Q: What does r²SCAN molecular dynamics give for the recoil ejection of Fe from the surface of Fe(100) without adsorbates (Fe at the very top of the surface launched straight out along the normal, 9×Fe-Fe bonds, A = 0.65 nm², T = 0 K) (remark: this method missed its lab check on differences between elements' cohesive energies; from the kinematics of one elastic head-on hit from behind, so not a sputtering threshold)?
A: The E_min for He ions to deliver the threshold recoil is 22.6 eV, the E_min for Ne ions to deliver the threshold recoil is 7.23 eV, the E_min for Ar ions to deliver the threshold recoil is 5.80 eV, the E_min for Kr ions to deliver the threshold recoil is 5.88 eV, the E_min for Xe ions to deliver the threshold recoil is 6.74 eV and the lowest primary electron energy able to impart the threshold recoil is 128 keV.

Task: estimate the r²SCAN molecular dynamics result for the recoil ejection of Cl from the surface of amorphous HfO2 with 6.7 OH per 100 Å², then with 5.0 OH per 100 Å² replaced by Cl (PKA: Cl with 3 Cl–Hf bonds to the surface, depth from topmost atom: 2.01 Å, direction: outward normal, cell: 1.19 nm², temperature: 0 K) (remark: not checked against measurements; the fragment may still share charge with the slab where its flight was stopped; a learned potential made the glass; from the kinematics of one elastic head-on hit from behind, so not a sputtering threshold).
Answer: E_min for He ions to deliver the threshold recoil 20.4 eV, E_min for Ne ions to deliver the threshold recoil 8.03 eV, E_min for Ar ions to deliver the threshold recoil 7.45 eV, E_min for Kr ions to deliver the threshold recoil 8.88 eV, E_min for Xe ions to deliver the threshold recoil 11.1 eV and lowest primary electron energy able to impart the threshold recoil 108 keV